First-principles data

Calculations on CoSb2O3I2 (space group P-1, No. 2) with r²SCAN+U+rVV10 yield an exfoliation energy (E_exf) of 15.3 meV/Å², an E_exfol/atom of 42 meV/atom and an ionization potential (IP) of the isolated layer of 6.32 eV.
With r²SCAN with HSE06 band edges, we obtain for an oxygen interstitial (O_i) in SrBe3O4 (space group P-62c, No. 190) a number of singly occupied orbitals in the +1 charge state of 1, a number of singly occupied orbitals in the 0 charge state of 0.00, a number of singly occupied orbitals in the -1 charge state of 1 and a number of singly occupied orbitals in the -2 charge state of 0.00.
Calculations on a (101)-oriented surface of Sr5Sb3F (space group I4/mcm, No. 140) (terminated by a half layer of Sr over Sb, from the bulk band edges) with r²SCAN+rVV10 yield an E_vac − E_CBM of 1.28 eV.
Calculations on F on S's site in 1T-ZrS2 (space group P-3m1) with DD-RSH-CAM (remark: further charges may be stable) yield an E(+/0) - E_VBM of 1.88 eV and an E_CBM - E(+/0) of 0.02 eV.